Calculations on an O atom (bonded to 2 Ga and 1 Zn; 3.26 Å from the defect) at interstitial H (charge +1; as a hydroxyl; nearest metals Ga at 2.4 Å, Ga at 2.4 Å, Ga at 2.8 Å, Ga at 3.0 Å and Ga at 3.1 Å) in a-GaZnO (Ga:Zn = 5:1) with DFT-r2SCAN (remark: not checked against measurements; a learned potential made the glass; without the cell's charged background, about 0.2 eV higher per unit of positive charge; with the core hole its sign may differ) yield an initial-state O 1s core-level shift (CLS) from the mean O binding energy in the defect-free film of 0.29 eV and an initial-state O 1s core-level binding energy shift relative to the same atom in the defect-free structure of 0.03 eV.
With DFT-r2SCAN, we obtain for an O atom (bonded to 1 Ga and 2 Zn; 2.71 Å from the defect) at an O vacancy with one H 2.1 Å away (charge +1; as H on metal; the missing O was bonded to 3 Ga; the metals nearest to the vacant site are Ga at 1.9 Å, Ga at 2.2 Å, Ga at 2.4 Å, Zn at 2.6 Å and Zn at 2.7 Å) in amorphous Ga-Zn oxide (Ga:Zn = 1:2) (remark: not checked against measurements; a learned potential made the glass; without the cell's charged background, about 0.2 eV higher per unit of positive charge; with the core hole its sign may differ) an initial-state O 1s core-level shift (CLS) from the mean O binding energy in the defect-free film of -0.32 eV and an initial-state O 1s core-level binding energy shift relative to the same atom in the defect-free structure of 0.17 eV.